near-interface regular oxygen atom, a-Al2O3 on a-InGaZnO4, 3.8 Å into the amorphous InGaZnO4 from interface 1, total charge +1, reaction: O-H → H on another O, sought towards the channel's middle by DFT (r2SCAN) (remark: one path at one site in one model; the reactants have a lower arrangement; not checked against measurements) -> barrier for the forward reaction 0.45 eV, energy of reaction (final minus initial state) -0.77 eV
an O vacancy near the interface of SiO2 on Si(001) (model 2), 1.4 Å into the Si from interface 1, total charge 0, reaction: Si-Si + H2O → Si-OH + H-Si by HISS (remark: one path at one site in one model; may include a change elsewhere in the stack; not checked against measurements) -> barrier for the forward reaction 1.48 eV, backward barrier 1.51 eV, energy of reaction (final minus initial state) -0.03 eV
near-interface C dangling bond backed by three Si, SiO2 on the polar faces of 4H-SiC, model 3, 0.7 Å into the 4H-SiC from interface 2, the C face, (000-1), of 4H-SiC against SiO2, total charge 0, reaction: C• + H2 → C-H + H by RPBE (remark: one path at one site in one model; the same calculation in HSE06 missed its lab check) -> barrier for the forward reaction 0.29 eV, backward barrier 0.09 eV, energy of reaction (final minus initial state) 0.20 eV
Si4O5N2/Si(001), Si dangling bond (backed by three Si, a centre of the Pb family) near the interface, 0.9 Å into the Si from interface 1, total charge 0, reaction: Si-H → bare Si + H on a nearby anion by DFT (r2SCAN) (remark: one path at one site in one model; the same calculation in HSE06 missed its lab check) -> barrier for the forward reaction 1.98 eV, backward barrier 0.67 eV, energy of reaction (final minus initial state) 1.31 eV
an N dangling bond (backed by two Si) near the interface of Si3N4 on the polar faces of Al0.25Ga0.75N, 3.3 Å into the amorphous Si3N4 from interface 1, the metal face, (0001), of Al0.25Ga0.75N against Si3N4, total charge 0, reaction: N• + H2 → N-H + H by r2SCAN+rVV10 (remark: one path at one site in one model; not checked against measurements) -> barrier for the forward reaction 0.18 eV, backward barrier 0.70 eV, energy of reaction (final minus initial state) -0.52 eV
near-interface Si dangling bond (back bonds: 2 Si, 1 O) in a HfO2/SiO2/Si(001) stack, 0.6 Å into the Si from interface 1, the upper (001) face of Si against SiO2, total charge 0, reaction: Si-H + HCl → Si-Cl + H2 by DFT (r2SCAN) (remark: one path at one site in one model; not checked against measurements) -> barrier for the forward reaction 2.61 eV
Si dangling-bond defect (nearest neighbors: two O, one Si) near the Si0.75Ge0.25(110)/SiO2 interface with the Si0.75Ge0.25 epitaxially strained to Si, 1.4 Å into the amorphous SiO2 from interface 1, total charge 0, reaction: Si-H → H in one of that atom's back bonds by HISS (remark: one path at one site in one model; the bonds that change differ from those named; a lower spin state wasn't relaxed; the same calculation in HSE06 missed its lab check) -> barrier for the forward reaction 2.91 eV, backward barrier 1.00 eV
V_O near the a-SiO2/a-InGaZnO4 interface, 0.7 Å into the amorphous InGaZnO4 from interface 2, total charge +1, reaction: H in the O vacancy → the vacancy + H on a nearby anion by HISS (remark: one path at one site in one model; the reactants have a lower arrangement; not checked against measurements) -> barrier for the forward reaction 1.57 eV
N dangling bond with three Ga back bonds close to the interface of Al2O3 on (0001) Al0.25Ga0.75N, 1.0 Å into the Al0.25Ga0.75N from interface 2, the N face, (000-1), of Al0.25Ga0.75N against Al2O3, total charge 0, reaction: N• + H2 → N-H + H by hybrid DFT (HSE06) (remark: one path at one site in one model; a doubtful saddle; no saddle lies above both ends; not checked against measurements) -> barrier for the forward reaction 0.00 eV, backward barrier 0.57 eV
an O vacancy near the interface of amorphous HfO2 on amorphous In3GaZn2O8, 2.0 Å into the amorphous HfO2 from interface 1, total charge +2, reaction: H in the O vacancy + H on a nearby anion → the vacancy + H2 by HISS (remark: one path at one site in one model; not checked against measurements) -> barrier for the forward reaction 0.42 eV, backward barrier 0.26 eV, energy of reaction (final minus initial state) 0.17 eV
V_N near the interfaces of Si3N4 on polar-terminated GaN, 1.5 Å into the amorphous Si3N4 from interface 1, the Ga face, (0001), of GaN against Si3N4, total charge +1, reaction: the N vacancy + H2 → 2 H on its cations by hybrid DFT (HSE06) (remark: one path at one site in one model; the bonds that change differ from those named; not checked against measurements) -> barrier for the forward reaction 0.61 eV, backward barrier 1.00 eV, energy of reaction (final minus initial state) -0.39 eV
a Si dangling bond (backed by one Ge, one O and one Si) near the interface of SiO2 on Si0.5Ge0.5(001) strained to Si, 0.7 Å into the Si0.5Ge0.5 from interface 2, total charge 0, reaction: Si-H → bare Si + H in a nearby bond by DFT (r2SCAN) (remark: one path at one site in one model; the same calculation in HSE06 missed its lab check) -> barrier for the forward reaction 2.87 eV, backward barrier 0.76 eV, energy of reaction (final minus initial state) 2.11 eV
near-interface regular oxygen atom, a-HfO2 on a-InGaZnO4, 3.1 Å into the amorphous HfO2 from interface 1, total charge +1, reaction: O-H → H on another O, sought towards the channel's middle by DFT (r2SCAN) (remark: one path at one site in one model; not checked against measurements) -> barrier for the forward reaction 0.17 eV, backward barrier 0.60 eV, energy of reaction (final minus initial state) -0.43 eV
V_O near the a-Al2O3/a-InGa3Zn2O8 interface, 2.3 Å into the amorphous InGa3Zn2O8 from interface 2, total charge +2, reaction: H in the O vacancy + H on a nearby anion → the vacancy + H2 by HISS (remark: one path at one site in one model; the H2 is bound to the site; may include a change elsewhere in the stack; more than one step, with one saddle converged; the reactants have a lower arrangement; not checked against measurements) -> barrier for the forward reaction 1.54 eV
an O vacancy near the interface of amorphous Hf0.5Zr0.5O2 on amorphous SiO2, 0.3 Å into the amorphous Hf0.5Zr0.5O2 from interface 1, total charge +1, reaction: H in the O vacancy → the vacancy + H on a nearby anion by hybrid DFT (HSE06) (remark: one path at one site in one model; an end point may not be fully relaxed; not checked against measurements) -> barrier for the forward reaction 2.08 eV
Ga dangling bond back-bonded to three N atoms near the interface of SiO2 on the polar faces of GaN, 0.7 Å into the GaN from interface 1, the Ga face, (0001), of GaN against SiO2, total charge 0, reaction: Ga-H + H2O → Ga-OH + H2 by HISS (remark: one path at one site in one model; the molecule starts bonded to another atom; an end point may not be fully relaxed; more than one step, with one saddle converged; not checked against measurements) -> barrier for the forward reaction 2.93 eV